crystal & symmetry & system & functional & remark & result \\
\hline
TaAlB(001) surface & Cmcm & film 6.2 angstroms in thickness & HSE06 & doubtful: it includes the strain energy of another functional's geometry & surface energy γ 2.63 J m⁻² \\
TiPd$_3$(100) surface & I4/mmm & film 9.7 angstroms in thickness & r2SCAN+rVV10 & - & surface energy γ 2.34 J m⁻² \\
V$_5$Mo$_2$ & C2/m & - & r²SCAN & - & lattice constant a 9.116 Å; cell length b 4.197 Å; length of lattice vector c 5.130 Å; ρ 7.631 g/cm^3; mean NN distance 2.563 Å; β (conventional cell) 97.93 deg \\
Cs$_2$TeCl$_4$Br$_2$(100) surface & I4/mmm & film 7.5 angstroms in thickness & PET-OMAD-S (machine-learned potential) & - & surface energy γ 0.07 J m⁻² \\